Calculated properties

With PBEsol, we obtain for a single Sn adatom on bare C54-TiSi2(001) (unreacted with the surface) (remark: the same calculation in r2SCAN+rVV10 missed its lab check; the program warned about an electronic state; the thin slab distorts; the surface is metastable, as it has a lower form) an adatom binding energy Eb, free-atom reference (positive = bound) of 4.20 eV.